We ran harmonic transition-state theory on optB88-vdW//rev-vdW-DF2 on the elementary step IrCl(CO)3* → IrCl(CO)2* + CO* on Ir(111) at an B precoverage of 21.3 nm⁻² (1.03 nm² cell) (remark: the same calculation in rev-vdW-DF2 missed its lab check on clean surfaces' barriers; the barrier may be too high, as the path starts above the reactants' lowest state; the search may have missed a lower arrangement of the layer; may be too fast, as any rise to the separated fragments isn't counted) and found that its log10 of the fraction of gas-phase collisions with the surface that lead to reaction at 300 °C is 0.0.
When an ordered monolayer of the sulfonic acid C4H10O3S (R-SO3H → RSO3* + ½ H2, R = butyl) on clean (100) facet of TiN (3.74 molecules per nm², 1 per cell) is calculated with rev-vdW-DF2 (remark: this kind of calculation missed its lab check; such tilts were far too large), the tail tilt angle θ from the surface normal is 48 degrees.
When the etch step *Ga + *AsH2 + HCl(g) → *Ga-Cl + AsH3(g) (HCl turning AsH2 into AsH3; once the site has reacted with 2 HCl) on bare GaAs(110) (1.35 nm² cell) is calculated with HSE06-D3(BJ)//r²SCAN+rVV10 (remark: its k-points omit Γ, so the gap may be too wide), the vacuum-referenced energy of the slab's lowest unoccupied state after reaction and desorption of any volatile product is -4.55 eV.
We ran r²SCAN+rVV10 on Pca2₁ ZrO2 with 18.8% Ho on cation sites, compensated by vacancies on 4.69% of O sites (stress-free, one quasi-random Zr26Ho6O61 cell) (remark: the polar phase is strongly distorted; a more distorted form of the stress-free polar phase is lower) and found that its volumetric mass density is 6.489 g/cm3 and its effective polar phonon frequency is 261 cm^-1.
We ran HSE06 hybrid DFT on Zn_Si–Cr_i in diamond cubic elemental silicon (space group Fd-3m) (in its lowest form at each charge) and found that its lowest principal elastic dipole moment at charge +1 and E_F = E_v (positive sign: defect expands the lattice) is 3.2 eV, its P_2 (principal elastic dipole components ordered P_1 ≤ P_2 ≤ P_3, positive = expansive), q = +1, E_F = E_VBM is 3.2 eV and its most positive principal value of the elastic dipole tensor for charge state +1, Fermi level pinned at the VBM (positive for an expansive defect) is 11.6 eV.
When a Zn atom (bonded to 4 O; to 5 O without the defect; 2.41 Å from the defect) at an O vacancy holding two H (charge +2; as one H on metal and a hydroxyl; the missing O was bonded to 3 In and 1 Zn; nearest metals In at 2.1 Å, In at 2.1 Å, In at 2.6 Å, Zn at 2.9 Å and In at 3.2 Å) in amorphous indium zinc oxide with an atomic In:Zn ratio of 2:1 is calculated with r2SCAN meta-GGA (remark: such values missed their lab check; a learned potential made the glass), the QCC C_Q for Zn-67 is 30.6 MHz and the asymmetry parameter η of the electric field gradient tensor is 0.55.
When a surface Al atom (bonded to F and 2 O, and to C of the adsorbate; 1.1 Å below the adsorbate-free surface's top heavy atom) beside reacted CF2 (split into CF (on Al and O) and F (on Al)) on amorphous Al2O3 with 7.2 F atoms/nm² (coverage 0.90 per nm²) is calculated with PBEsol ΔSCF on r²SCAN+rVV10 geometries (remark: its lab check passed, but had no case like this; one small patch, and a learned potential made the glass; the surface is metastable, as it has a lower form; its calibration, in a metal, may not carry over; other products may be lower), the Al 2p3/2 core-level binding energy (CLBE, from the surface's pre-adsorption vacuum level, aligned to one measured peak) is 80.33 eV.
We ran binary-encounter-Bethe (BEB) theory on Hartree-Fock orbitals with an ωB97M-V threshold on gaseous SbMe2(iPr) (name: isopropyldimethylantimony) (remark: this method missed its lab check) and found that its maximum total EI cross section is 18.8 Å².